We ran DFT (r2SCAN) on Si₃(BO₃)₄ in I4̄3d, No. 220 and found that its computed band gap is 6.79 eV.

We ran DFT (r2SCAN) on CdSc₂O₄ (cadmium scandium oxide) in Pnma, No. 62 and found that its volume is 11.7 Å³/atom.

When SrMgO2 in Pnma is calculated with DFT (r2SCAN), the electronic permittivity by r2SCAN is 3.32.

When KMg₂BiSe (potassium magnesium bismuth selenide) in Cmcm, No. 63 is calculated with r2SCAN+rVV10, the formation energy is -0.94 eV/atom.

We ran DFT (r2SCAN) on a (001)-oriented surface of CoNi₄ intermetallic in I4/m, No. 87 and found that its work function is 4.84 eV.

When MgAlAsSe in Pmm2, No. 25 (temperature: 300) is calculated with Boltzmann equation in the hybrid HSE06, the mean lattice thermal conductivity in HSE06 at 300 K is 17.2 W/(m K), the lattice thermal conductivity in its worst direction at 300 K by the Boltzmann equation in HSE06 is 12.42 W/(m K), the ratio of the best direction's lattice thermal conductivity to the worst's at 300 K by the Boltzmann equation in HSE06 is 1.87, the mean width of the phonons, as a share of their frequency, at 300 K by the Boltzmann equation in HSE06 is 0.52 % and the share of the lattice thermal conductivity that is tunnelling between modes at 300 K by the Boltzmann equation in HSE06 is 1.24 %.

We ran r2SCAN+rVV10 on LiNiGa₂ intermetallic in Fm3̄m, No. 225 and found that its shear modulus is 58 GPa and its Young's modulus is 149 GPa.

We ran DFT (r2SCAN) on LiAgIn2Te4 in I-42m and found that its formation energy is -0.57 eV/atom.